Simulation summary

crystal	symmetry	case	method	IP [eV]
TeP$_2$O$_6$F$_2$	P-3	sheet, 2 ML	PBEsol+D3(BJ)	7.33
PdSe$_6$I$_2$	P-1	sheet, 2 ML	r²SCAN+D3(BJ)-ATM	5.68